Simulation summary

Calculations on oxygen vacancy near the interface of silicon (001) with SiO₂ (5.9 Å into the amorphous SiO2 from interface 1, total charge 0, reaction: Si-Si + a free H atom → Si• + H-Si, or a bridge of H) with HISS (remark: one path at one site in one model; an end point may not be fully relaxed; may include a change elsewhere in the stack; the path dips below its start; not checked against measurements) yield an IS energy w.r.t. neutral site + H atom at infinite separation of 0.05 eV.